a Hf3ZrCN2(11-20) slab (space group No. 160) (6.4 Å thick layer) was studied in hybrid DFT (HSE06) (remark: doubtful: it includes the strain energy of another functional's geometry), where its surface energy σ equals 2.62 J m-2.

Within TM, Sc2GeSe (space group No. 166) is found to have a DOS near E_F (about ±0.4 eV) of 0.257 states/eV per atom.

When undoped In2O3 (corundum (α), R-3c) is measured, the optical gap is 3.7 eV. Within HSE12, Pd substituting for In in corundum-type In2O3 (space group R-3c) (1 in 12) is found to have a calculated widest band gap in the vicinity of the Fermi level of 2.069 eV, a calculated energy separation between the highest filled and lowest empty states of 0.000 eV, a net spin magnetization integrated over the cell of 1 μ_B and a maximum local spin moment of 0.783 μ_B.

Within OFR2, Mg2Zn3Al2 (space group No. 12) (remark: doubtful: it includes the strain energy of another functional's geometry) is found to have a formation energy per atom of 0.01 eV per atom.

Cadmium-site bismuth (site 3 of 3) in Cd3HgSeTe3 (space group No. 1) (site fraction 1/12) was studied in MS0, where its calculated widest band gap in the vicinity of the Fermi level equals 0.396 eV and its calculated energy separation between the highest filled and lowest empty states equals 0.000 eV.

Yttrium-site zirconium (site 1 of 3) in Y7Rh3 (space group No. 186) (site fraction 1/28) was studied in DFT-PBEsol, where its DOS near E_F (about ±0.4 eV) equals 1.093 states/eV per atom.

Gallium-site lithium in Hf2TiGa2 (space group No. 127) (site fraction 1/12) was studied in DFT (r2SCAN), where its lattice parameter a equals 6.987 Å, its c-axis length equals 3.771 Å, its mean dopant–neighbour distance over the 9 closest atoms equals 2.781 Å and its volumetric strain based on volume per atom equals 0.163 %.

HfTi3N4 (space group No. 47) was studied in LAK, where its calculated E_g equals 0.00 eV.

Within DFT (LDA), an Y2IrNiAl(100) slab (space group No. 44) (8.3 Å thick layer) (remark: doubtful: it includes the strain energy of another functional's geometry) is found to have a surface energy σ of 1.87 J m-2.

A neutral missing tellurium atom in a sheet of WMoSe2Te2 (36 atoms per supercell) was studied in HISS (remark: doubtful), where its valence band maximum below the vacuum level equals 5.57 eV.

Yttrium-site scandium (16-fold site) in Y3Cu7Zn2 (space group No. 12) (site fraction 1/9) was studied in DFT (r2SCAN), where its DOS near E_F (about ±0.4 eV) equals 0.543 states/eV per atom.

LaTiNi2Ge2 (space group No. 164) was studied in TASK, where its DOS near E_F (about ±0.2 eV) equals 0.522 states/eV per atom.

A neutral missing phosphorus atom (9-fold site) in HfV6P4 (space group No. 187) (33 atoms per supercell) was studied in TASK, where its DOS near E_F (about ±0.4 eV) equals 0.680 states/eV per atom.

Within PET-OMat-S+D3(BJ) (machine-learned potential), a neutral missing zinc atom (site 2 of 2) in Cd2ZnS3 (space group No. 8) (36-atom supercell, referenced to the pure elements) is found to have a formation enthalpy of 3.93 eV.

Within r2SCAN+D3(BJ), Cu11Al (space group No. 189) is found to have a DOS near E_F (about ±0.4 eV) of 0.294 states/eV per atom.

Within vdW-DF-C09, CdIrSn2 (space group No. 63) (remark: doubtful: it includes the strain energy of another functional's geometry) is found to have a formation energy per atom of -0.13 eV per atom.